Simulation summary

Task: estimate the r2SCAN meta-GGA result for orthorhombic AuScSnS$_3$ (Cmcm).
Answer: principal EFG component V$_{zz}$ at the Sc site 2.27 ×10²¹ V/m², EFG asymmetry parameter η at the Sc site 0.08, magnitude of the Sc quadrupole coupling constant 12.1 MHz, maximum scandium nuclear quadrupole resonance (NQR) frequency 2.58 MHz, principal EFG component V$_{zz}$ at the Sn site 13.1 ×10²¹ V/m² and EFG asymmetry parameter η at the Sn site 0.71

Task: estimate the r2SCAN+rVV10 result for C17H13NO3 (P-1).
Answer: principal EFG component V$_{zz}$ at the N site -8.69 ×10²¹ V/m², EFG asymmetry parameter η at the N site 0.01, magnitude of the N quadrupole coupling constant 4.30 MHz and maximum nitrogen nuclear quadrupole resonance (NQR) frequency 3.23 MHz

Task: estimate the r2SCAN meta-GGA result for ZnNb6S8 (P-3).
Answer: principal EFG component V$_{zz}$ at the Zn site -0.86 ×10²¹ V/m², EFG asymmetry parameter η at the Zn site 0.00, magnitude of the Zn quadrupole coupling constant 2.55 MHz, maximum zinc nuclear quadrupole resonance (NQR) frequency 0.765 MHz, principal EFG component V$_{zz}$ at the Nb site -3.32 ×10²¹ V/m² and EFG asymmetry parameter η at the Nb site 0.43

Q: What does r2SCAN+rVV10 give for RbTeSe (C2)?
A: The principal EFG component V$_{zz}$ at the Te site is -81.4 ×10²¹ V/m², the EFG asymmetry parameter η at the Te site is 0.27, the principal EFG component V$_{zz}$ at the Se site is 51.2 ×10²¹ V/m² and the EFG asymmetry parameter η at the Se site is 0.27.